DFT results

RPBE//rev-vdW-DF2 predicts that BH3 adsorbed on B-precovered Ru(10-15) with 11.8 B atoms per nm² (A = 1.35 nm²) (remark: the same calculation in rev-vdW-DF2 missed its lab check on clean surfaces) has an adsorption energy (negative values indicate binding) of -2.12 eV and an adsorption energy relative to that on the clean surface (positive = destabilized) of 0.14 eV.
r2SCAN+rVV10//rev-vdW-DF2 predicts that Al(CH3)3 on NiAl(110) (Al/Ni termination) precovered by 1-dimethylamino-2-propoxide at 2.4 per nm² (1.64 nm² cell, dmap: 1-dimethylamino-2-propoxide) (remark: the same calculation in rev-vdW-DF2 missed its lab check on clean surfaces; the layer has a lower arrangement that the search missed) has an adsorption energy (negative values indicate binding) of -0.43 eV.
RPBE//rev-vdW-DF2 gives BH3 adsorbed on the (110) face of molybdenum with an existing adlayer of 2.3 acac/nm² (1.75 nm² cell, acac: acetylacetonate) (remark: the same calculation in rev-vdW-DF2 missed its lab check on clean surfaces; the layer has a lower arrangement that the search missed) an adsorption energy (negative values indicate binding) of -2.20 eV.
rev-vdW-DF2 gives Ir(Me-amd)(CO)2 adsorbed on Ir(111) precovered with 5.0 C2H5 per nm² (1.61 nm² cell, Me-amd: N,N'-dimethylacetamidinate) (remark: this method missed its lab check on clean surfaces) an adsorption energy (negative values indicate binding) of -1.31 eV and an adsorption energy relative to that on the clean surface (positive = destabilized) of 2.08 eV.